Compound, Case, Functional, Remark, Elastic constant C11 [GPa], Elastic constant C22 [GPa], Elastic constant C33 [GPa], Elastic constant C23 [GPa], Elastic constant C13 [GPa], Elastic constant C12 [GPa]
polar Pca2₁ HfO2 with cation-site fractions of 12.5% Lu and 12.5% Ta, "zero external stress, one Hf24Lu4Ta4O64 SQS supercell, one domain, index 1 for the long axis and 3 for the polar axis, pointing along P relative to fluorite", r²SCAN+rVV10, not checked against measurements, 384, 403, 388, 130, 113, 149